Simulation summary

With DFT (LDA), we obtain for the (100) surface plane of Sc5AlN6 (space group C2/m, #12) (6.7 Å film) (remark: doubtful: it includes the strain energy of another functional's geometry) a surface energy of 1.44 J/m².

With revPBE, we obtain for Ba4Zr2SnPbO12 (space group I4/mmm) a volume of 15.5 Å³ per atom.

In experiments on undoped AlP (F-43m), the band gap is 2.49 eV (300 K, indirect). Calculations on a neutral Al-on-P antisite in wurtzite AlP (space group P63mc) (36-atom cell) with AM05 yield a calculated widest gap near the Fermi level of 0.773 eV and a calculated gap between filled and empty levels of 0.000 eV.

With PET-MAD-S 1.6 (machine-learned potential), we obtain for the (010) surface of orthorhombic Sr2Si (space group Pnma) (7.7 Å film) a surface energy of 0.71 J/m².

With DFT-PBEsol, we obtain for Ba2CuO3 (space group Immm, #71) a formation energy of -2.03 eV per atom.

Calculations on the (001) surface plane of baddeleyite-type TaNO (10.3 Å film) with PBE0@PBE yield an electron affinity of 4.23 eV.

Calculations on the (010) surface of orthorhombic CsPbBr3 (space group Pnma) (9.3 Å film) with DFT-PBE yield a mean distance to the nearest neighbour of 3.004 Å, a distance between the film's outermost nuclei of 7.489 Å and a shortest distance between two atoms of 2.806 Å.

Calculations on Sr2ZrTiO6 (space group I4/m, #87) with rigid-ion Morse (force field) yield a volume of 13.1 Å³ per atom.

With PBE0, we obtain for Pb2TiSnO6 (space group I4mm) a calculated band gap of 4.17 eV.

With DFT-PBE, we obtain for Hf incorporated on the In sublattice (Hf_{In}) (site 1 of 2) in ZnIn2Se4 (zinc indium selenide) (space group I-4, #82) (under -1% of biaxial strain in the (001) plane, 25% Hf) a lattice constant a of 5.751 Å, a lattice constant c of 12.22 Å, a mean distance from the doped site to its 4 nearest neighbours of 2.551 Å and a change in volume per atom of 2.831 %.

Calculations on the (110) surface of Hf2CN (space group P4/mmm) (4.6 Å film) with DFT-PBE yield a surface energy of 1.73 J/m².

Calculations on the (100) surface plane of Si5C2Ge3 (space group I-4m2, #119) (3.6 Å film) with optB88-vdW yield a density of states within about 0.2 eV of the Fermi level of 0.191 states/eV per atom.

Calculations on a neutral vacant Ga site (Va_{Ga}) in GaSBr (space group Pmmn, #59) (24-atom cell) with PBE+D3(BJ) yield a net spin moment of the cell of 1 μB and a largest spin moment on one atom of 0.179 μB.

Calculations on a neutral vacant O site (Va_{O}) (site 5 of 6) in Hf3ZrO8 (space group Amm2, #38) (24-atom cell) with DFT-PBEsol yield a largest shift of a host atom of 0.076 Å.

With DFT-PBEsol, we obtain for Zn6SeTe5 (space group P3m1, #156) a lattice constant a of 4.235 Å and a lattice constant c of 20.89 Å.

Experimentally, bulk Fe (Im-3m) has a band gap of 0 eV (a metal, no gap). Calculations on the (001) surface plane of Fe (elemental iron) (space group Im-3m, #229) (13.8 Å film) with WC yield a calculated band gap of 0.00 eV.

Calculations on the (11-20) surface plane of BeMgO2 (space group P3m1, #156) (7.6 Å film) with DFT-PBE yield a surface energy of 0.58 J/m².

With DFT-PBEsol, we obtain for the (110) surface plane of TiSiO4 (titanium orthosilicate) (space group Imm2, #44) (9.7 Å film) an electron affinity of 5.37 eV.

Calculations on the (110) surface plane of GaTaO4 (gallium orthotantalate) (space group I41/amd, #141) (9.1 Å film) with optB88-vdW yield an electron affinity of 4.39 eV.

Calculations on SnSi3CGe3 (space group Cm) with DFT-PBEsol yield a lowest optical phonon at the zone centre (negative if imaginary) of 71.20 cm⁻¹.

With revPBE, we obtain for matlockite-type SrFBr (space group P4/nmm, #129) (remark: doubtful: it includes the strain energy of another functional's geometry) a formation energy of -2.94 eV per atom.

With DFT (LDA), we obtain for the (111) surface plane of Cs2SnCl6 (cesium hexachlorostannate(IV)) (space group Fm-3m, #225) (11.5 Å film) an ionization potential of 6.96 eV.

With DFT (LDA), we obtain for the (100) surface of RuCuAl4 (space group I422) (12.0 Å film) a density of states within about 0.2 eV of the Fermi level of 0.515 states/eV per atom.

Calculations on neutral interstitial Cd (Cd_{i}) in Cd4SSe2Te (space group Pm, #6) (under -1% of biaxial strain in the (001) plane (on the ordered crystal's own axes), 32-atom cell, from the pure elements) with PET-OMAD-S (machine-learned potential) yield a formation energy of 1.61 eV.